a mean-field microkinetic model on optB88-vdW//rev-vdW-DF2 (worse than guessing on published processes) gives thermal ALD of TiSi2 on Si/Ti-terminated C54-TiSi2(131) (axes a < b < c) from TiCpCl3, then SiCl4, then H2 (doses: 10 Pa for 2 s then 100 Pa for 10 s then 100 Pa for 10 s, with 5 s purges) (remark: this model missed its lab check; the model has no sink for the precursor's carbon, so any that stays limits growth; some by-products' volatility is assumed; no growth of TiSi2, with solid SiC favoured; that may be false, as this functional puts deposition too far uphill; not yet steady) a net Si deposition per ALD cycle at 200 °C of 0.00 atoms/nm² and a net Ti deposition per ALD cycle at 200 °C of 0.00 atoms/nm².
a mean-field microkinetic model on r2SCAN+rVV10//rev-vdW-DF2 (worse than guessing on published processes) predicts that three-step thermal ALD of Ti5Si3 with TiI4, Si2Cl6 and H2 pulses, in that order, on Ti5Si3(0001) with mixed Si–Ti termination (doses: 10 Pa for 2 s then 100 Pa for 10 s then 100 Pa for 10 s, with 5 s purges) (remark: this model missed its lab check; some by-products' volatility is assumed; self-limited growth, off the film's composition) has a net Si deposition per ALD cycle at 300 °C of 0.60 atoms/nm², a net Ti deposition per ALD cycle at 300 °C of 0.55 atoms/nm², a net Si deposition per ALD cycle at 400 °C of 0.52 atoms/nm² and a net Ti deposition per ALD cycle at 400 °C of 0.26 atoms/nm².